First-principles data

At the GFN1-xTB (tight binding) level, Ga3Al3As5Sb (P3m1, No. 156) shows an incompressibility of 61 GPa. According to PET-OMat-S (machine-learned potential), Ti2IrNiGe2 (Pmn21) has an incompressibility of 168 GPa. At the r2SCAN+D4 level, rock-salt CdS (Fm-3m) shows an incompressibility of 86 GPa. Experiment gives CdS (wurtzite, P63mc) a bulk modulus of 62.7 GPa. According to SevenNet-l3i5 (machine-learned potential), KLaTi2O6 (Fm-3m, No. 225) has an incompressibility of 171 GPa. According to MACE-MPA-0 (machine-learned potential), SnGeCSi5 (Cm, No. 8) (remark: doubtful: it relaxed to a cell whose proportions differ from the given one's by over 8%) has an incompressibility of 60 GPa. At the PET-MAD-S 1.6 (machine-learned potential) level, Hg2ZnSeTe2 (Imm2, No. 44) shows an incompressibility of 45 GPa. At the MACE-MPA-0 (machine-learned potential) level, TaMo2N3 (Pmm2) shows an incompressibility of 408 GPa. According to SevenNet-0 (machine-learned potential), HfZr2MoB8 (Pmmm, No. 47) has an incompressibility of 260 GPa. At the GGA-PBEsol level, PdAuSn8 (C222, No. 21) shows an incompressibility of 65 GPa. At the DFT-LDA level, ordered InSb0.25P0.75 (P-43m, No. 215) shows an incompressibility of 63 GPa. According to rigid-ion Morse (force field), zinc orthosilicate (Pbam, No. 55) has an incompressibility of 202 GPa. At the MACE-MPA-0 (machine-learned potential) level, Co9Pd5 (P3m1, No. 156) shows an incompressibility of 181 GPa.